ScAlInGaO$_6$ (R3, no. 146) by SevenNet-0 (machine-learned potential) → G$_{VRH}$ 76.15 GPa, polycrystalline Young's modulus (Hill) 200.7 GPa, single-crystal elastic constant C11 310.1 GPa, single-crystal elastic constant C12 149.6 GPa, single-crystal elastic constant C13 116.9 GPa, single-crystal elastic constant C33 275.2 GPa
V$_5$Mo$_7$ (C2/m, no. 12) by r2SCAN → mean atomic volume 14.6 A^3/atom
MgRh$_4$In$_3$ (I4/mmm, no. 139), Tl$_\text{In}$ defect (site 1 of 2), Tl doping level: 16.7% by HSE06 → density of states within about 0.4 eV of the Fermi energy 0.163 states/eV per atom
HgSb2 (I41/amd) by PET-OMat-S (machine-learned potential) → mean atomic volume 28.1 A^3/atom
V2Fe5 (I4/mmm) by PBEsol → a 2.851 Å, cell length c 19.52 Å, crystallographic density D$_x$ 7.977 g/cm³, average nearest-neighbor distance ⟨d$_{NN}$⟩ 2.423 Å, mean nearest-neighbour (NN) distance of vanadium for a coordination number of 8 2.484 Å
BaSr$_2$Te$_2$S (C2/c, no. 15) by GAM (remark: doubtful) → conduction-band effective mass 0.45 m_e
TiMnO$_4$ (001) (P2/c, no. 13), 7.3 Å slab by r2SCAN (remark: not the ground state) → net spin moment 0.50 μB per atom
FePtPd$_2$Ni$_4$ (Pmmm, no. 47) by PBEsol → a 3.571 Å, unit-cell edge length b 3.708 Å, cell length c 7.408 Å
AcBr2I (Cmcm), (001) surface, 9.5 Å film by HSE06 → electron affinity 3.06 eV
TaW$_3$S$_5$Se$_3$ (P1, no. 1), neutral v$_\text{Se}$ defect (site 1 of 3), 24-atom cell, chemical potentials of the pure elements by rev-vdW-DF2 (remark: doubtful: it includes the strain energy of another functional's geometry) → ΔE$_f$ 3.14 eV
La$_2$AsBi (R-3m, no. 166) by PBEsol → bulk modulus B 61 GPa
Cs$_6$Ag$_3$AuI$_2$ (C2, no. 5) by PBEsol → calculated band gap 1.66 eV
Zr$_4$SeS$_7$ (R3m, no. 160) by LDA (remark: doubtful: it includes the strain energy of another functional's geometry) → ΔE$_{mix}$ vs. Fd-3m ZrS$_2$ and Fd-3m ZrSe$_2$ -0.282 meV atom⁻¹
Mg$_2$RhCoSb$_2$ (Ibam, no. 72) by r2SCAN → net spin moment 0.20 μB per atom
silicon dioxide (Ibam, no. 72), Ir$_\text{Si}$ defect (site 1 of 2), Ir doping level: 16.7% by BEEF-vdW (remark: doubtful) → calculated widest gap in the density of states around E$_F$ 1.286 eV [lab value: undoped SiO2 (quartz, P3121): band gap = 9.0 eV (approximate)]
silver antimony sulfide (001) (P2/c, no. 13), 16.2 Å slab by HSE06 → electron affinity 3.84 eV